The (110) surface of YSi3 in I4/mmm (ending in half a plane of YSi2 over Si) was studied in r²SCAN, where its vacuum work function equals 3.91 eV.

Within r2SCAN+rVV10, the bcc Bi (100) surface (top layer Bi, then Bi) is found to have a vacuum work function of 4.29 eV. In the lab, Bi (R-3m) shows a work function of 4.17 eV (mean of literature values, contact potential).

the Ca1 Cu4 Si4 Y1 (001) surface in P4/mmm, tetragonal (top layer a half layer of Ca, then Si) was studied in r²SCAN, where its vacuum work function equals 2.82 eV.

Within r²SCAN, the Ni3 Pt3 Sc2 (001) surface in Pmmm, orthorhombic (top layer NiPt, then ScPt) is found to have a vacuum work function of 4.74 eV.

Within r²SCAN, the V1 W3 (100) surface in Fm-3m, cubic (top layer a half layer of VW, then 2 W) is found to have a vacuum work function of 3.71 eV.

Within r²SCAN, the Ag1 Sn3 Zr5 (10-11) surface in P63/mcm, hexagonal (top layer Zr, then Sn) is found to have a vacuum work function of 3.71 eV.

Within r²SCAN, the B2 HoRh (111) surface (top layer a half layer of Rh, then Ho) is found to have a vacuum work function of 3.34 eV.

the Pd1 Si1 Zr1 (001) surface in Pnma, orthorhombic (top layer Pd, then Si) was studied in r²SCAN, where its vacuum work function equals 4.15 eV.

the P2 S1 Se3 Y6 (100) surface in C2/m, monoclinic (top layer YPSe, then Y) was studied in r²SCAN, where its vacuum work function equals 2.82 eV.

the Ge2 Se3 (01-111) surface in R-3m, rhombohedral (top layer Se, then Ge) was studied in r2SCAN+rVV10, where its vacuum work function equals 5.15 eV.

the C15 ScNi2 (100) surface (top layer Sc, then 2 Ni) was studied in r²SCAN, where its vacuum work function equals 3.23 eV.

the Sb2 Zn3 (100) surface in C2/m, monoclinic (top layer Zn, then Sb) was studied in r2SCAN+rVV10, where its vacuum work function equals 3.96 eV.